Computed values

formula, symmetry, case, method, remark, result
(11-20) ordered RhZn2Ge0.5Si0.5 surface, P-6m2, 6.1 Å thin film, HSE, -, WF 4.72 eV
AgGa12Y3, P4/mmm, "Ag(Y)^{0} center (site 1 of 2), supercell size: 32 atoms, reference: pure elements", r²SCAN, -, formation enthalpy 3.53 eV
magnesium boron nitride, P4/mmm, "C(N) center (6-fold site), site fraction 1/24", r²SCAN, -, "lattice parameter a 3.088 Å; lattice constant c 7.886 Å; doped-site bond distance d_avg, averaged over the 6 nearest neighbours 2.179 Å; volume change per atom 0.795 %"
(110) Ca2CuLa surface, P4mm, 5.1 Å thin film, GGA-PBEsol, -, WF 2.82 eV
(100) Au2Pd6Zr surface, C2/m, 12.6 Å thin film, BLYP, -, density of states within about 0.2 eV of the Fermi energy 0.521 states/eV per atom
Ge4K2Rb5SrZn4, P1, two solute atoms near each other, r²SCAN, -, maximum spin magnetic moment on a single atom 0.000 Bohr magnetons
rubidium lithium molybdate, P6_3, -, r²SCAN, -, heat of formation -2.31 eV per atom
Al12W, Im-3, "Na(Al) center, site fraction 1/24", r²SCAN, -, density of states within about 0.4 eV of the Fermi energy 0.364 states/eV per atom
LaCr4Se8, R-3m, "V substituting for Cr (site 2 of 2), 1 in 8", PBEsol+DMFT, -, largest persistent d-electron local moment in the paramagnet 3.135 Bohr magnetons; largest instantaneous d-electron local moment 3.367 Bohr magnetons
CuO8P2Zn2, P-1, -, LDA+U, -, maximum spin magnetic moment on a single atom 0.687 Bohr magnetons
FeLiO6Pb2, R3, -, r²SCAN, -, average distance between Pb and its 6 nearest neighbours 2.263 Å
Ge3NiRu3Zr2, Amm2, -, HSE, -, density of states within about 0.4 eV of the Fermi energy 0.444 states/eV per atom
(11-20) CGe5Si4 surface, R3m, 7.6 Å thin film, r²SCAN, -, E_surf 0.99 J m-2
ordered In0.75Ga0.25Sb, Fmm2, -, PBEsol+D3, -, calculated band-gap energy 0.00 eV
AcBiCd2O6, R3, "Ga(Cd) center (site 2 of 2), site fraction 1/6", HSE, -, calculated maximum gap around the Fermi energy 1.800 eV; calculated gap between the highest occupied and lowest unoccupied levels 0.000 eV
Pb7S3Se4, C2/m, "Br(S) center (site 1 of 2), site fraction 1/9", DFT-LDA, doubtful: it includes the strain energy of another functional's geometry, substitution energy E_sub -0.10 eV
LiRhSe2, P-3m1, -, r²SCAN, -, lattice parameter a 3.754 Å; lattice constant c 5.891 Å
Ge6SSe4Te, P3m1, "neutral Te vacancy, 48-atom cell", r²SCAN, -, mean outward relaxation of the nearest neighbours around the defect -0.230 Å; maximum displacement of a host atom from its unrelaxed position 1.121 Å
ordered Sn0.75Ge0.25S0.25Se1.75, P3m1, "S(Sn)^{0} center (site 3 of 3), supercell of 48 atoms", r2SCAN+rVV10, -, calculated maximum gap around the Fermi energy 0.417 eV; calculated gap between the highest occupied and lowest unoccupied levels 0.417 eV
(100) Pd3W surface, Pmmn, 9.0 Å thin film, HSE, -, WF 5.09 eV
L12 Co3Ta, Pm-3m, "Sn(Co) center, site fraction 1/24", GGA-PBEsol, -, substitution energy E_sub 0.98 eV
HfZrPd2Ge4, P4mm, -, r2SCAN+SOC, -, volume per atom 17.2 A^3/atom
Hf2TaNi, P4/mmm, "(110) surface, 6.6 Å film", HSE, -, WF 4.12 eV
CdCl6InRb, P312, "Va(Cl)^{0} center, supercell size: 27 atoms, reference: pure elements", HSE, -, formation enthalpy 2.91 eV